crystal	space group	theory	result
UK2O2F4	C2/m	r2SCAN	volume per atom 16.5 Å³ per atom
C8H7N3O4	P-1	r2SCAN+rVV10	elastic tensor component C24 -9.2 GPa; elastic tensor component C25 3.4 GPa; elastic tensor component C26 -8.2 GPa; elastic tensor component C34 -16.2 GPa; elastic tensor component C35 -13.4 GPa; elastic tensor component C36 2.6 GPa
CaIrSi3	I4mm	r2SCAN	bulk modulus B_0 119 GPa
InNaTeS	Cc	r2SCAN + spin-orbit coupling	valence-band spin splitting 15 meV; VB spin-splitting coefficient α 0.38 eV Å; conduction band spin-splitting energy 8 meV; spin-splitting parameter α of the conduction band 0.36 eV Å